AgIF6 [Fm-3m] / r²SCAN / nearest neighbours (I–F) 2.00 Å / nearest neighbours (Ag–F) 2.40 Å
titanium vanadium aluminum nitride (Ti2V4Al3N3) [C2/c] / r²SCAN / nearest neighbours (V–N) 2.01 Å / nearest neighbours (Ti–N) 2.05 Å / nearest neighbours (V–Al) 2.73 Å
thallium neptunium oxide (Tl5NpO6) [C2/m] / r²SCAN / nearest neighbours (Np–O) 1.98 Å / nearest neighbours (Tl–O) 2.53 Å
C8H10N4O4S [P-1] / r2SCAN+rVV10 / nearest neighbours (H–O) 0.97 Å / nearest neighbours (H–N) 1.01 Å / nearest neighbours (C–H) 1.08 Å / nearest neighbours (C–O) 1.23 Å / nearest neighbours (O–N) 1.23 Å / nearest neighbours (C–N) 1.32 Å
Sr4La2Sb3O2 [I4/mmm] / r2SCAN+rVV10 / nearest neighbours (La–O) 2.31 Å / nearest neighbours (Sr–O) 2.53 Å / nearest neighbours (Sr–Sb) 3.31 Å / nearest neighbours (La–Sb) 3.36 Å
Sc2ZrCo9 intermetallic [R-3m] / r²SCAN / nearest neighbours (Co–Co) 2.40 Å / nearest neighbours (Sc–Co) 2.78 Å / nearest neighbours (Zr–Co) 2.79 Å
hafnium tantalum cobalt hydride (HfTaCo2H6) [Amm2] / r²SCAN / nearest neighbours (Co–H) 1.61 Å / nearest neighbours (Ta–H) 2.00 Å / nearest neighbours (Hf–H) 2.12 Å
C13H11Br2NO3S2 [P-1] / r2SCAN+rVV10 / nearest neighbours (C–S) 1.64 Å / nearest neighbours (C–Br) 1.89 Å
Tl2BeBr4 [P21/m] / r2SCAN+rVV10 / nearest neighbours (Be–Br) 2.18 Å / nearest neighbours (Tl–Br) 3.22 Å
yttrium iridium palladium germanide (YIrPdGe2) [I-4m2] / r²SCAN / nearest neighbours (Ge–Ge) 2.46 Å / nearest neighbours (Ir–Ge) 2.48 Å / nearest neighbours (Pd–Ge) 2.48 Å / nearest neighbours (Y–Ge) 3.19 Å
Sc2NiPt intermetallic [Amm2] / r²SCAN / nearest neighbours (Ni–Pt) 2.64 Å / nearest neighbours (Sc–Ni) 2.66 Å / nearest neighbours (Sc–Pt) 2.70 Å
SrCu2In5 [Immm] / r²SCAN / nearest neighbours (Cu–In) 2.61 Å / nearest neighbours (Sr–Cu) 3.52 Å
Li3SbSe3 [R3c] / r²SCAN / nearest neighbours (Li–Se) 2.54 Å / nearest neighbours (Sb–Se) 2.59 Å
rubidium rhodium fluoride (Rb2RhF6) [P-3m1] / r²SCAN / nearest neighbours (Rh–F) 1.92 Å / nearest neighbours (Rb–F) 2.95 Å
Nb2Fe3Zn intermetallic [P63/mmc] / r²SCAN / nearest neighbours (Fe–Fe) 2.37 Å / nearest neighbours (Fe–Zn) 2.48 Å / nearest neighbours (Nb–Zn) 2.85 Å
FeCo3Ir4 [I4/mmm] / r²SCAN / nearest neighbours (Co–Ir) 2.58 Å / nearest neighbours (Fe–Ir) 2.61 Å
rubidium lithium rhodium oxide (Rb2Li2RhO4) [C2/m] / r²SCAN / nearest neighbours (Li–O) 1.84 Å / nearest neighbours (Rh–O) 2.04 Å / nearest neighbours (Rb–O) 2.82 Å
Cs2U2ZrSe6 [C2/m] / r2SCAN+rVV10 / nearest neighbours (Zr–Se) 2.74 Å / nearest neighbours (U–Se) 2.91 Å / nearest neighbours (Cs–Se) 3.55 Å
magnesium neptunium nitride (Mg3NpN4) [I4/mmm] / r²SCAN / nearest neighbours (Np–N) 2.01 Å / nearest neighbours (Mg–N) 2.18 Å
V4SbTe8 [F-43m] / r2SCAN+rVV10 / nearest neighbours (V–Te) 2.69 Å / nearest neighbours (Sb–Te) 2.83 Å
sodium cerium promethium sulfide (Na2CePmS4) [P2/m] / r²SCAN / nearest neighbours (Pm–S) 2.83 Å / nearest neighbours (Ce–S) 2.86 Å / nearest neighbours (Na–S) 2.95 Å
manganese gallium oxide (MnGaO3) [Cmcm] / r2SCAN+U / nearest neighbours (Ga–O) 1.85 Å / nearest neighbours (Mn–O) 1.96 Å
yttrium scandium rhodium silicide (Y3Sc3RhSi2) [Amm2] / r²SCAN / nearest neighbours (Sc–Rh) 2.74 Å / nearest neighbours (Sc–Si) 2.89 Å / nearest neighbours (Y–Rh) 2.97 Å / nearest neighbours (Y–Si) 3.06 Å
zinc tin fluoride (ZnSnF4) [P1] / r²SCAN / nearest neighbours (Zn–F) 1.94 Å / nearest neighbours (Sn–F) 2.07 Å
YZr2Zn9 intermetallic [R-3m] / r²SCAN / nearest neighbours (Zn–Zn) 2.57 Å / nearest neighbours (Zr–Zn) 2.99 Å / nearest neighbours (Y–Zn) 3.03 Å
Ca6Ga2NF [Fm-3m] / r²SCAN / nearest neighbours (Ca–N) 2.34 Å / nearest neighbours (Ca–F) 2.51 Å / nearest neighbours (Ca–Ga) 3.43 Å
Na2SnIr2S6 [C2/m] / r²SCAN / nearest neighbours (Ir–S) 2.38 Å / nearest neighbours (Sn–S) 2.56 Å / nearest neighbours (Na–S) 2.83 Å
TlErCr2O8 [P-3m1] / r²SCAN / nearest neighbours (Cr–O) 1.59 Å / nearest neighbours (Er–O) 2.21 Å / nearest neighbours (Tl–O) 2.96 Å
ScWRh6 intermetallic [P4/mmm] / r²SCAN / nearest neighbours (Rh–Rh) 2.65 Å / nearest neighbours (W–Rh) 2.69 Å / nearest neighbours (Sc–Rh) 2.73 Å
lithium scandium tin germanide (Li3Sc3SnGe2) [P-62m] / r²SCAN / nearest neighbours (Li–Ge) 2.61 Å / nearest neighbours (Li–Sn) 2.65 Å / nearest neighbours (Sc–Ge) 2.87 Å
thorium nickel silicide (ThNi2Si2) [I4/mmm] / r²SCAN / nearest neighbours (Ni–Si) 2.33 Å / nearest neighbours (Th–Ni) 3.13 Å
C5H8N6OS2 [P-1] / r2SCAN+rVV10 / nearest neighbours (H–N) 1.01 Å / nearest neighbours (C–H) 1.09 Å / nearest neighbours (C–O) 1.24 Å / nearest neighbours (C–N) 1.32 Å / nearest neighbours (N–S) 1.62 Å / nearest neighbours (C–S) 1.70 Å